Simulation summary

According to DFT-PBEsol, the cesium copper sulfide CsCuS (Cmcm, orthorhombic) has a lowest optical phonon at the zone centre (negative if imaginary) of 32.87 cm⁻¹.